Computed values

| compound | symmetry | functional | bulk modulus K [GPa] |
|---|---|---|---|
| NbRuSi | Pnma, no. 62 | r2SCAN | 242 |
| CaThBr<sub>6</sub> | Pmma, no. 51 | r2SCAN+rVV10 | 27 |